Computed values

PBEsol ΔSCF on r²SCAN+rVV10 geometries predicts that an O atom (in C11H10Co2O5; bonded to C; one of 3 alike) of the adsorbed product of the step CCTBA → CO* + C11H10Co2O5* (CCTBA dissociates at its Co-C bond) on bare monoclinic HfO2(-111) (coverage 0.76 per nm²) (remark: its lab check passed, but had no case like this; the product may have lower forms; less sure, as electrons probably drifted into a level that the hole pulls down) has a binding energy Eb of the oxygen 1s level with respect to the vacuum level of the surface without adsorbates (calibrated to one measured line) of 538.92 eV and a binding energy offset of the oxygen 1s photoemission peak from the substrate's own peak of 3.27 eV.